DFT results

In5AlP4As2 (P-4m2, No. 115), substitutional Sn impurity at the In site (next to 4 As), site fraction 1/20 by HSE06 hybrid DFT -> computed widest gap near the Fermi level 0.991 eV, computed gap between filled and empty levels 0.000 eV
La2CN3Cl (Cmmm, No. 65), substitutional Se impurity at the Cl site, site fraction 1/4 by HSE06 hybrid DFT (remark: doubtful: a hybrid seldom loses a moment, so this one has probably kept a false state from its start) -> computed widest gap near the Fermi level 2.605 eV, computed gap between filled and empty levels 0.000 eV, net spin moment of the cell 0.000 μB, largest spin moment on one atom 0.000 μB
Hf3Zr2S4Se6, substitutional Sb impurity at the Hf site (next to 6 Se) in a sheet, site fraction 1/6 by HSE06 hybrid DFT -> computed widest gap near the Fermi level 0.857 eV, computed gap between filled and empty levels 0.000 eV
Ca4N2Se (Cmcm, No. 63), substitutional P impurity at the Se site, site fraction 1/4 by r2SCAN meta-GGA -> computed widest gap near the Fermi level 1.167 eV, computed gap between filled and empty levels 0.000 eV
LiSc2BiO6 (lithium scandium bismuth oxide) (R3, No. 146) by TASK -> computed widest gap near the Fermi level 3.225 eV, computed gap between filled and empty levels 3.225 eV
Li5CuO4 (lithium copper oxide) (C2/m, No. 12), substitutional Ag impurity at the Cu site, site fraction 1/7 by PBE0 -> computed widest gap near the Fermi level 3.519 eV, computed gap between filled and empty levels 3.519 eV
stannite Cu2CdSnSe4 (I-42m), Ru substituting for Cu, 1 in 8 by HSE06 hybrid DFT (remark: doubtful: a hybrid seldom loses a moment, so this one has probably kept a false state from its start) -> computed widest gap near the Fermi level 0.456 eV, computed gap between filled and empty levels 0.000 eV, net spin moment of the cell 0.000 μB, largest spin moment on one atom 0.000 μB [lab value: undoped Cu2CdSnSe4 (stannite, I-42m): band gap 0.9 eV (298 K)]
MgCdZn6S8 (P-42m), neutral S vacancy (next to 1 Cd and 3 Zn), 32-atom cell by DFT-LDA -> computed widest gap near the Fermi level 1.467 eV, computed gap between filled and empty levels 1.467 eV
Zr6CI12 (R-3, No. 148), neutral H interstitial, 38-atom host supercell by SCAN0 (remark: doubtful) -> computed widest gap near the Fermi level 1.371 eV, computed gap between filled and empty levels 1.371 eV
SrMg5P4 (strontium magnesium phosphide) (P-3m1, No. 164), neutral native Sr interstitial, 40-atom host supercell by DFT-LDA -> computed widest gap near the Fermi level 0.969 eV, computed gap between filled and empty levels 0.000 eV
SrBi2O4 (C2/m), Y substituting for Bi (site 1 of 2), 25% Y by HISS+SOC -> computed widest gap near the Fermi level 3.857 eV, computed gap between filled and empty levels 3.857 eV
MgZnSe2 (magnesium zinc selenide) (Cm, No. 8) by revM11 -> computed widest gap near the Fermi level 7.356 eV, computed gap between filled and empty levels 7.356 eV